Calculated properties

At the r2SCAN meta-GGA level, tetragonal ordered CuAl₀.₅Ga₀.₅Te₂ in I4̄ (superlattice, 1/1 stacking) shows an enthalpy of formation of -0.4 eV atom⁻¹.
At the SOGGA level, monoclinic SrNiPtGe in P2/m (superlattice, 1/1 stacking) (remark: doubtful: it includes the strain energy of another functional's geometry) shows an enthalpy of formation of -0.5 eV atom⁻¹.
According to N12, triclinic Li₂AgAuP₄ in P1 (superlattice, 2/2 stacking) (remark: doubtful: it includes the strain energy of another functional's geometry) has an enthalpy of formation of -0.2 eV atom⁻¹.
At the SevenNet-0 (machine-learned potential) level, a two-dimensional structure of ordered Sn₀.₅Ge₀.₅Te (remark: doubtful: it includes the strain energy of another functional's geometry) shows an enthalpy of formation of -0.1 eV atom⁻¹.
According to DFT (PBEsol), tetragonal UCo₂Ni₂Sn in P4̄m2 (superlattice, 2/2 stacking) has an enthalpy of formation of -0.2 eV atom⁻¹.
According to r2SCAN-L, trigonal NaAgCdSeS in P3m1 (superlattice, 3/3 stacking) has an enthalpy of formation of -0.7 eV atom⁻¹.
At the PET-OMat-S (machine-learned potential) level, orthorhombic BaCo₂GaAs in Cmme (superlattice, 2/2 stacking) shows an enthalpy of formation of -0.4 eV atom⁻¹.
At the DFT (PBEsol) level, LaSc3As2P2 in Cmm2 (2 + 2 superlattice) shows an enthalpy of formation of -1.4 eV atom⁻¹.
At the DFT (PBEsol) level, rhombohedral Sc₃B in R3̄m shows an enthalpy of formation of 0.1 eV atom⁻¹.
According to HSE06 hybrid DFT, tetragonal Ti₂MoCo in P4/mmm (remark: doubtful: it includes the strain energy of another functional's geometry) has an enthalpy of formation of -0.2 eV atom⁻¹.
At the DFT-LDA level, orthorhombic ordered Hf₀.₂₅Zr₀.₂₅Ti₀.₅Ge₂ in Pmm2 (superlattice, 1/1 stacking) (remark: doubtful: it includes the strain energy of another functional's geometry) shows an enthalpy of formation of -0.6 eV atom⁻¹.
At the HSE06 hybrid DFT level, Pd2AgZn in P4/mmm shows an enthalpy of formation of -0.5 eV atom⁻¹.
At the HSE06+D3(BJ) level, monoclinic ZrWSe₄ in Cm (remark: doubtful: it includes the strain energy of another functional's geometry) shows an enthalpy of formation of -0.9 eV atom⁻¹.
According to HSE06 hybrid DFT, rhombohedral CsRbKCu₃AsP in R3m (superlattice, 2/2 stacking) has an enthalpy of formation of -0.4 eV atom⁻¹.
At the AM05 level, Zr4MnFeZn2 in P4/mmm (1 + 1 superlattice) shows an enthalpy of formation of -0.2 eV atom⁻¹.
According to HSE06 hybrid DFT, Cu6InSn in P4/mmm (1 + 1 superlattice) has an enthalpy of formation of 0.0 eV atom⁻¹.